Computed values

At the DD-PBE0 on HSE06 geometries level, C on Si's site next to P on Si's site in β-Si3N4 in P63/m (charge 0, spin 1/2, about C1 symmetry, nucleus: Si with 4 N at 1.75 to 1.78 Å, 2.99 Å from the atom with the most spin) (remark: the isotropic part lacks core polarization) shows an isotropic HFCC of ²⁹Si of -65.6 MHz and a silicon-29 dipolar hyperfine coupling constant (A∥ − A_iso)/2 of -3.90 MHz.
At the DD-PBE0 on HSE06 geometries level, Ge on a lattice site paired with N on a lattice site in diamond cubic Si in Fd-3m (charge 0, spin 1/2, about C3v symmetry, nucleus: Si with 4 Si at 2.34 to 2.36 Å, 3.84 Å from the atom with the most spin, mean of 6 alike) (remark: sensitive to the k-mesh; the isotropic part lacks core polarization) shows an isotropic HFCC of ²⁹Si of -4.46 MHz and a silicon-29 dipolar hyperfine coupling constant (A∥ − A_iso)/2 of 0.24 MHz.